Computed values

1. Ru(chd)(CO) adsorbed on Al-terminated RuAl(100), chd: 1,3-cyclohexadiene: rev-vdW-DF2 net Bader charge of the adsorbate -2.02 e, adsorbate-induced work function change, one adsorbate per 1.07 nm² 0.17 eV, highest adsorbate normal-mode frequency (harmonic approximation) 3093 1/cm
2. Cl_ad on free-standing ML 2H-WSe2: r2SCAN+rVV10 (remark: such values missed their lab check) (+/0) thermodynamic transition level above the valence band edge -0.26 eV, (+/0) thermodynamic transition level below the conduction band edge 1.96 eV, ε(+1/0) vs. vacuum -5.61 eV, (0/−) thermodynamic transition level above the valence band edge 0.62 eV, (0/−) thermodynamic transition level below the conduction band edge 1.08 eV, ε(0/-1) vs. vacuum -4.72 eV